Computed values

1. V2O2(OH)3 in Cm: r2SCAN+D4 bulk modulus 96 GPa
2. Er2Tl3In3 in Pmmm: r2SCAN+rVV10 bulk modulus 63 GPa